InGaZnO₄ (amorphous), O atom (bonded to 1 In and 2 Zn; 3.45 Å from the defect) at an O vacancy (charge +2; the missing O was bonded to 1 In and 3 Zn; nearest metals Zn at 2.0 Å, Zn at 2.1 Å, In at 2.3 Å, Zn at 2.6 Å and In at 3.2 Å) / LAK on r2SCAN geometries (remark: such values missed their lab check; a learned potential made the glass) / quadrupole coupling C_Q of ¹⁷O: -0.80 MHz